First-principles data

Ba4SrPbN2Bi2 (Cmmm) by PBEsol → B_0 43 GPa
Ta4W5 (C2/m) by PET-OMat-S (machine-learned potential) → B_0 243 GPa